Calculated properties

La8As4Sb3P in I4/mmm; DFT (r2SCAN); E_mix (ref. La2AsSb and La2AsP, both P4/mmm): 3.442 meV per atom